| crystal | functional | remark | result |
|---|---|---|---|
| S diffusion along the Σ11 (113)[1-10] symmetric tilt grain boundary in fcc Cu | DFT-PBEsol | the same calculation in r2SCAN missed its lab check | relative energy of substitutional S, referenced to the most stable S state there 0.00 eV; relative stability of the S_Cu–V_Cu pair (energy above the most stable S state there) 0.65 eV; energy penalty for S as an interstitial or interstitialcy relative to its most stable state there 0.62 eV |
| S diffusion along the Σ11 (113)[1-10] symmetric tilt grain boundary in fcc Rh | DFT-PBEsol | the same calculation in r2SCAN missed its lab check | relative energy of substitutional S, referenced to the most stable S state there 0.02 eV; relative stability of the S_Rh–V_Rh pair (energy above the most stable S state there) 0.98 eV; energy penalty for S as an interstitial or interstitialcy relative to its most stable state there 0.00 eV |
| S diffusion in fcc Ag (bulk) | DFT-PBEsol | the same calculation in r2SCAN missed its lab check | relative energy of substitutional S, referenced to the most stable S state there 0.00 eV; relative stability of the S_Ag–V_Ag pair (energy above the most stable S state there) 0.77 eV; energy penalty for S as an interstitial or interstitialcy relative to its most stable state there 1.69 eV |